DFT results

hybrid DFT (HSE06) predicts that an oxygen–hafnium divacancy in monoclinic HfO$_{2}$ in P2$_{1}$/c (charge -3, spin 1/2, on the O site with 3 Hf at a mean 2.08 Å, about C1 symmetry, nucleus: Hf with 6 O at 2.04 to 2.24 Å, 3.38 Å from the atom with the most spin) (remark: hardly checked against measurements for such a metal; the orbital term is left out, and may be large; the isotropic part lacks core polarization) has a ¹⁷⁷Hf isotropic hyperfine parameter a$_{iso}$ of 151 MHz and a ¹⁷⁷Hf anisotropic hyperfine parameter b (A∥ = a + 2b) of 11.5 MHz.

r2SCAN on HSE06 geometries predicts that a La-for-Zr substitution in monoclinic ordered Hf$_{0.5}$Zr$_{0.5}$O$_{2}$ in Pc (polar orthorhombic phase, Hf and Zr in alternate (001) planes, charge 0, spin 1/2, about C1 symmetry, nucleus: Hf with 7 O at 2.02 to 2.27 Å, 4.02 Å from the atom with the most spin) (remark: a lower, rearranged state exists; the isotropic part lacks core polarization) has a ¹⁷⁷Hf isotropic hyperfine parameter a$_{iso}$ of 13.2 MHz and a ¹⁷⁷Hf anisotropic hyperfine parameter b (A∥ = a + 2b) of 4.94 MHz.

DD-PBE0 on HSE06 geometries gives a Si vacancy defect in zircon-type HfSiO$_{4}$ (charge -3, spin 1/2, about Cs symmetry, nucleus: Hf with 8 O at 2.05 to 2.26 Å, 2.05 Å from the atom with the most spin) (remark: this charge is never the stable one; the isotropic part lacks core polarization) a ¹⁷⁷Hf isotropic hyperfine parameter a$_{iso}$ of -8.86 MHz and a ¹⁷⁷Hf anisotropic hyperfine parameter b (A∥ = a + 2b) of 2.54 MHz.